DFT results

Pb₂SnTiO₆ (P4mm, tetragonal)
functional: LDA
hole mass (harmonic mean over directions): 0.567 m_e

MgZnSe₂ (P-4m2, tetragonal), (100) in-plane biaxial strain of +1%
functional: PBEsol
hole mass (harmonic mean over directions): 0.330 m_e

SnPbO2 (P4/nmm)
functional: LAK
hole mass (harmonic mean over directions): 1.687 m_e

GaSi₂VO₈ (I-4m2, tetragonal)
functional: RPBE
hole mass (harmonic mean over directions): 1.881 m_e

MgCdZnO3 (P3m1), +2% biaxial strain in the (11-20) plane
functional: PBEsol
hole mass (harmonic mean over directions): 1.068 m_e
energy relative to the unstrained cell: 6.853 meV/atom
mean in-plane stress, positive in tension: 5.260 GPa

NaLaHf₂O₆ (Amm2, orthorhombic)
functional: PBE
hole mass (harmonic mean over directions): 1.450 m_e

Hf₃ZrO₈ (P-4m2, tetragonal), (100) in-plane biaxial strain of +1.6%
functional: BLYP
hole mass (harmonic mean over directions): 1.237 m_e

Ga₂AlAs₃ (Cm, monoclinic)
functional: PBE+SOC
hole mass (harmonic mean over directions): 0.115 m_e